{"compound": "baddeleyite-type HfO₂", "system": "ruthenium interstitial (Ruᵢ), charge +3, spin 1/2, about Ci symmetry, nucleus: O with 1 Ru at 1.98 Å and 3 Hf at 2.19 to 2.22 Å, 1.98 Å from the atom with the most spin, mean of 2 alike", "method": "PBEsol on HSE06 geometries", "¹⁷O isotropic hyperfine coupling constant [MHz]": -3.14, "anisotropic ¹⁷O hyperfine coupling constant b (A∥ = a + 2b) [MHz]": -12.8, "¹⁷O NQCC [MHz]": -3.57, "net unpaired spin inside the atomic Voronoi polyhedron [electrons]": 0.082}
{"compound": "α-quartz SiO₂", "space_group": "P3₂21, No. 154", "system": "arsenic–arsenic defect pair (As_Si–As_Si), charge +1, spin 1/2, about C1 symmetry, nucleus: O with 2 As at 1.68 to 2.00 Å, 2.0 Å from the atom with the most spin", "method": "PBEsol on HSE06 geometries", "remark": "this charge is never the stable one", "¹⁷O isotropic hyperfine coupling constant [MHz]": -131, "anisotropic ¹⁷O hyperfine coupling constant b (A∥ = a + 2b) [MHz]": -39.7, "¹⁷O NQCC [MHz]": -7.92, "net unpaired spin inside the atomic Voronoi polyhedron [electrons]": 0.251}